formula; symmetry; theory; 1D u_rms(Y) at 0 K [Å]; 1D u_rms(C) at 0 K [Å]; 1D u_rms(Se) at 0 K [Å]
Y2CSe; R-3m; r2SCAN; 0.037; 0.063; 0.039